With GGA-PBEsol, we obtain for a neutral Au interstitial (Au_i) in Au3Pt2Y3 (P31m) (24-atom cell, from the pure elements) a defect formation energy of -0.08 eV.
With LDA, we obtain for neutral Ca on the Bi site (Ca_Bi) in BiCa5Si2 (Fmmm) (32-atom cell, from the pure elements) (remark: doubtful: it includes the strain energy of another functional's geometry) a defect formation energy of 4.16 eV.
With r2SCAN+rVV10, we obtain for a neutral Mo vacancy in Zr2MoCu (Fm-3m) (32-atom cell, from the pure elements) a defect formation energy of 0.64 eV.
With GGA-PBEsol, we obtain for a neutral Y-on-Pd antisite (4-fold site) in Y2Pd3CuGa4 (P-4m2) (30-atom cell, from the pure elements) a defect formation energy of 1.64 eV.
With SCAN, we obtain for neutral Zn on the Pd site (Zn_Pd) (next to 4 Cu, 6 Pd and 4 Zn) in CuPd3Zn2 (P4/mmm) (24-atom cell, from the pure elements) (remark: doubtful: it includes the strain energy of another functional's geometry) a defect formation energy of 0.85 eV.
With HSE, we obtain for a neutral missing O atom (v_O) in Ca2LaO6Ta (R-3) (30-atom cell, from the pure elements) a defect formation energy of 6.62 eV.
With r2SCAN+rVV10, we obtain for a neutral missing F atom (v_F) (site 2 of 2) in F2O2Pd (P-1) (30-atom cell, from the pure elements) a defect formation energy of 3.15 eV.
Calculations on a neutral Zr interstitial (Zr_i) in Pt3Se7TeZr (P3m1) (36-atom cell, from the pure elements) with PET-MAD-S 1.6 (machine-learned potential) (remark: doubtful: it includes the strain energy of another functional's geometry) yield a defect formation energy of -1.93 eV.
Calculations on a neutral S interstitial in LaAuS2 (Pbcm) (32-atom cell, from the pure elements) with MACE-MPA-0 (machine-learned potential) yield a defect formation energy of 1.24 eV.
Calculations on a neutral missing Cu atom (v_Cu) (site 3 of 7) in Cu14GeZn (Amm2) (48-atom cell, from the pure elements) with r²SCAN yield a defect formation energy of 1.05 eV.
Calculations on a neutral O interstitial defect (O_i) in Pd14SnZr (P4/mmm) (32-atom cell, from the pure elements) with HSE (remark: doubtful: it includes the strain energy of another functional's geometry) yield a defect formation energy of 0.23 eV.
With r2SCAN+D3(BJ), we obtain for a neutral missing I atom (v_I) (site 2 of 3) in H3I3N2 (P21/m) (32-atom cell, from the pure elements) a defect formation energy of 1.08 eV.
Calculations on neutral C on the N site (C_N) in CCoN2 (P63/mmc) (32-atom cell, from the pure elements) with r2SCAN+rVV10 (remark: doubtful: it includes the strain energy of another functional's geometry) yield a defect formation energy of 1.12 eV.
Calculations on a neutral missing Ni atom (v_Ni) (site 5 of 5) in Fe3Ni8Pt (P2/m) (24-atom cell, from the pure elements) with GGA-PBEsol yield a defect formation energy of 1.79 eV.
Calculations on a neutral Te interstitial (Te_i) in Cd3STe3Zn (R3m) (32-atom cell, from the pure elements) with vdW-DF2 (remark: doubtful: it includes the strain energy of another functional's geometry) yield a defect formation energy of 2.64 eV.
With r²SCAN, we obtain for a neutral La-on-Ba antisite in BaLa2Se3 (P-3m1) (24-atom cell, from the pure elements) a defect formation energy of 0.49 eV.
With LDA, we obtain for a neutral missing O atom (v_O) (site 2 of 8) in CdMg4O8Zn3 (P3m1) (48-atom cell, from the pure elements) (remark: doubtful: it includes the strain energy of another functional's geometry) a defect formation energy of 4.89 eV.
Calculations on a neutral La vacancy in La2Zn3GaGe4 (P-4m2) (30-atom cell, from the pure elements) with HSE (remark: doubtful: it includes the strain energy of another functional's geometry) yield a defect formation energy of 2.83 eV.
With GGA-PBEsol, we obtain for a neutral missing Ge atom (v_Ge) in GeSi (P4122) (64-atom cell, Si-rich) a defect formation energy of 2.96 eV.
Calculations on a neutral missing Nb atom (v_Nb) in HfMo2N4Nb (P3m1) (32-atom cell, from the pure elements) with PET-OMat-S (machine-learned potential) yield a defect formation energy of 0.98 eV.
With mBEEF, we obtain for neutral Ag on the Sn site (Ag_Sn) in Ag2CuSe4Sn (I-42m) (32-atom cell, from the pure elements) (remark: doubtful: it includes the strain energy of another functional's geometry) a defect formation energy of 2.03 eV.
With HSE, we obtain for a neutral missing Si atom (v_Si) in IrLiSiTi (F-43m) (64-atom cell, from the pure elements) (remark: doubtful: it includes the strain energy of another functional's geometry) a defect formation energy of 5.36 eV.
With r²SCAN, we obtain for a neutral Ar interstitial defect (Ar_i) in AsSc2Se (P4/mmm) (32-atom cell, from the pure elements) a defect formation energy of 7.92 eV.
With PET-MAD-S 1.6 (machine-learned potential), we obtain for a neutral Al vacancy (4-fold site) in Y2AgZn4Al3 (P-4m2) (30-atom cell, from the pure elements) a defect formation energy of 1.15 eV.